formula  system  functional  result
GaAs(110) clean surface  reaction TiCl4 → TiCl3* + Cl* (dissociative adsorption), 1.35 nm² supercell  r2SCAN+rVV10  transition-state interatomic distance of the Ti–As bond made in the reaction 2.49 Å; transition-state interatomic distance of the Cl–Ga bond made in the reaction 2.27 Å; d(Ti–Cl) at the TS (bond cleaved) 2.99 Å; lower-bound estimate of the transition structure's imaginary frequency 63 cm-1
InAs(110) clean surface  reaction TiCl4 → TiCl3* + Cl* (dissociative adsorption), 1.57 nm² supercell  r2SCAN+rVV10  transition-state interatomic distance of the Ti–As bond made in the reaction 2.45 Å; transition-state interatomic distance of the Cl–In bond made in the reaction 2.45 Å; d(Ti–Cl) at the TS (bond cleaved) 3.15 Å; lower-bound estimate of the transition structure's imaginary frequency 73 cm-1